First-principles data

Q: What does PET-OMat-S (machine-learned potential) give for SrCa2V2O8 in C2/m, No. 12 (remark: doubtful: the cell and its end members may not have kept one structure)?
A: The mixing enthalpy with respect to C2/m Ca3V2O8 and C2/m Sr3V2O8 is 2.052 meV per atom.